DFT results

Q: What does hybrid DFT (HSE06) give for a (100)-oriented surface of barium hafnium selenide (Ba2HfSe4) [I4/mmm] (film 10.2 angstroms in thickness)?
A: The mean nearest-neighbour distance is 2.767 Å, the separation of the film's two opposite outermost atomic planes is 8.322 Å and the minimum distance between any two atoms is 2.482 Å.

Task: estimate the DFT (r2SCAN) result for a (100)-oriented surface of Pt4Cu3Al intermetallic [C2/m] (film 9.9 angstroms in thickness).
Answer: mean nearest-neighbour distance 2.579 Å, separation of the film's two opposite outermost atomic planes 8.087 Å and minimum distance between any two atoms 2.520 Å